First-principles data

| crystal | system | method | remark | result |
|---|---|---|---|---|
| amorphous ternary oxide containing indium and zinc in a mole ratio of 1 to 3 | O atom (bonded to 1 In and 3 Zn; 3.58 Å from the defect) at an O vacancy holding two H (charge 0; as two H on metals; the missing O was bonded to 3 In and 1 Zn; nearest metals In at 1.7 Å, Zn at 2.3 Å, In at 2.4 Å, In at 2.7 Å and In at 3.6 Å) | HSE06 on r2SCAN geometries | such values missed their lab check; a learned potential made the glass | quadrupole coupling C_Q of ¹⁷O 4.14 MHz |
| amorphous In-Zn oxide (In:Zn = 2:1) | O atom (bonded to 4 In; to 3 In without the defect; 3.72 Å from the defect) at an O vacancy (charge +2; the missing O was bonded to 4 In; nearest metals In at 2.4 Å, In at 2.4 Å, In at 2.7 Å, In at 2.9 Å and Zn at 3.6 Å) | DFT-r2SCAN | such values missed their lab check; a learned potential made the glass | quadrupole coupling C_Q of ¹⁷O 2.11 MHz; field-gradient asymmetry η 0.55 |
| amorphous ternary oxide containing gallium and zinc in a mole ratio of 5 to 1 | O atom (bonded to 3 Ga; to 2 Ga and 1 Zn without the defect; 2.47 Å from the defect) at interstitial H (charge -1; as a hydroxyl; nearest metals Ga at 2.4 Å, Ga at 2.5 Å, Ga at 2.9 Å, Ga at 3.0 Å and Ga at 3.2 Å) | LAK on r2SCAN geometries | such values missed their lab check; a learned potential made the glass; metals trap two of the electrons; includes a lasting rearrangement of the glass | quadrupole coupling C_Q of ¹⁷O 5.43 MHz |
| amorphous ternary oxide containing indium and gallium in a mole ratio of 3 to 1 | O atom (bonded to 4 In; to 3 In without the defect; 3.99 Å from the defect) at interstitial H (charge -1; as a hydroxyl; nearest metals In at 2.5 Å, In at 2.6 Å, In at 2.8 Å, In at 3.0 Å and In at 3.3 Å) | LAK on r2SCAN geometries | such values missed their lab check; a learned potential made the glass; it may ionize in a larger cell; metals trap two of the electrons, and in HSE06 such forms are almost never as stable as charge +1 | quadrupole coupling C_Q of ¹⁷O -2.33 MHz |
| amorphous ternary oxide containing indium and gallium in a mole ratio of 1 to 1 | O atom (bonded to 2 In and 2 Ga at 1.86 to 2.44 Å), sample 7, generated by quenching, no defect introduced | HSE06 on r2SCAN geometries | such values missed their lab check; a learned potential made the glass | quadrupole coupling C_Q of ¹⁷O -2.93 MHz |
| a-InGaZnO (In:Ga:Zn = 1:1:2) | O atom (bonded to 2 In and 2 Zn; 3.34 Å from the defect) at an O vacancy (charge +2; the missing O was bonded to 1 In, 1 Ga and 1 Zn; nearest metals In at 2.2 Å, Ga at 2.3 Å, Zn at 2.4 Å, Zn at 3.2 Å and Zn at 3.3 Å) | DFT-r2SCAN | such values missed their lab check; a learned potential made the glass | quadrupole coupling C_Q of ¹⁷O 2.63 MHz; field-gradient asymmetry η 0.56 |
| amorphous In-Ga-Zn oxide (In:Ga:Zn = 2:1:1) | O atom (bonded to 1 In and 2 Zn; 2.63 Å from the defect) at an O vacancy (charge 0; the missing O was bonded to 3 In and 1 Zn; nearest metals Zn at 1.5 Å, In at 2.1 Å, In at 2.1 Å, In at 2.6 Å and In at 3.5 Å) | DFT-r2SCAN | such values missed their lab check; a learned potential made the glass; it may ionize in a larger cell | quadrupole coupling C_Q of ¹⁷O 3.40 MHz; field-gradient asymmetry η 0.32 |
| amorphous In₂O₃ (a-In₂O₃) | O atom (bonded to 3 In at 2.05 to 2.07 Å), sample 5, generated by quenching, no defect introduced | HSE06 on r2SCAN geometries | such values missed their lab check; a learned potential made the glass | quadrupole coupling C_Q of ¹⁷O 6.69 MHz |
| amorphous ternary oxide containing indium and zinc in a mole ratio of 5 to 1 | O atom (bonded to 3 In; 3.31 Å from the defect) at an O vacancy (charge 0; the missing O was bonded to 3 In; nearest metals In at 1.6 Å, In at 1.9 Å, In at 2.1 Å, In at 3.6 Å and In at 3.6 Å) | HSE06 on r2SCAN geometries | such values missed their lab check; a learned potential made the glass | quadrupole coupling C_Q of ¹⁷O 5.11 MHz |
| amorphous In-Ga-Zn oxide (In:Ga:Zn = 1:2:1) | O atom (bonded to 1 In and 2 Ga; 3.67 Å from the defect) at interstitial H (charge +1; as a hydroxyl; nearest metals In at 2.6 Å, Zn at 2.7 Å, In at 2.8 Å, Zn at 2.9 Å and In at 3.0 Å) | HSE06 on r2SCAN geometries | such values missed their lab check; a learned potential made the glass | quadrupole coupling C_Q of ¹⁷O 4.94 MHz |
| amorphous ternary oxide containing indium and gallium in a mole ratio of 1 to 5 | O atom (bonded to 1 In and 3 Ga at 1.89 to 2.46 Å), sample 4, generated by quenching, no defect introduced | HSE06 on r2SCAN geometries | such values missed their lab check; a learned potential made the glass | quadrupole coupling C_Q of ¹⁷O -2.24 MHz |
| amorphous ternary oxide containing gallium and zinc in a mole ratio of 1 to 1 | O atom (bonded to 1 Ga and 2 Zn; 3.42 Å from the defect) at an O vacancy (charge +2; the missing O was bonded to 1 Ga and 2 Zn; nearest metals Ga at 2.3 Å, Zn at 2.4 Å, Zn at 2.9 Å, Ga at 2.9 Å and Ga at 3.1 Å) | DFT-r2SCAN | such values missed their lab check; a learned potential made the glass | quadrupole coupling C_Q of ¹⁷O 5.07 MHz; field-gradient asymmetry η 0.34 |
| amorphous ternary oxide containing indium and gallium in a mole ratio of 2 to 1 | O atom (bonded to 1 In and 2 Ga; 3.84 Å from the defect) at interstitial H (charge +1; as a hydroxyl; nearest metals In at 2.5 Å, In at 2.6 Å, In at 2.8 Å, Ga at 2.9 Å and In at 3.0 Å) | HSE06 on r2SCAN geometries | such values missed their lab check; a learned potential made the glass; includes a lasting rearrangement of the glass | quadrupole coupling C_Q of ¹⁷O 5.17 MHz |
| amorphous ternary oxide containing gallium and zinc in a mole ratio of 2 to 1 | O atom (bonded to 2 Ga and 1 Zn; 2.54 Å from the defect) at interstitial H (charge -1; as a hydroxyl; nearest metals Ga at 2.3 Å, Zn at 2.4 Å, Ga at 2.5 Å, Ga at 2.5 Å and Zn at 2.7 Å) | DFT-r2SCAN | such values missed their lab check; a learned potential made the glass; metals trap two of the electrons; includes a lasting rearrangement of the glass | quadrupole coupling C_Q of ¹⁷O 5.27 MHz; field-gradient asymmetry η 0.29 |
| a-InGaZnO (In:Ga:Zn = 3:1:1) | O atom (bonded to 3 In; to 4 In without the defect; 2.44 Å from the defect) at an O vacancy with one H 2.8 Å away (charge -1; as H on metal; the missing O was bonded to 3 In and 1 Ga; the metals nearest to the vacant site are Ga at 1.4 Å, In at 2.0 Å, In at 2.5 Å, In at 3.6 Å and Ga at 3.9 Å) | HSE06 on r2SCAN geometries | such values missed their lab check; a learned potential made the glass; metals trap two of the electrons, and in HSE06 such forms are almost never as stable as charge +1 | quadrupole coupling C_Q of ¹⁷O 2.08 MHz |
| a-InGaZnO (In:Ga:Zn = 1:3:2) | O atom (bonded to 1 Ga and 2 Zn; 3.33 Å from the defect) at an O vacancy with one H 2.1 Å away (charge -1; as H on metal; the missing O was bonded to 1 In, 1 Ga and 1 Zn; the metals nearest to the vacant site are Zn at 1.5 Å, Ga at 1.6 Å, In at 2.4 Å, Ga at 3.1 Å and Zn at 3.3 Å) | HSE06 on r2SCAN geometries | such values missed their lab check; a learned potential made the glass; the structure isn't a minimum in HSE06; metals trap two of the electrons, and in HSE06 such forms are almost never as stable as charge +1 | quadrupole coupling C_Q of ¹⁷O 5.67 MHz |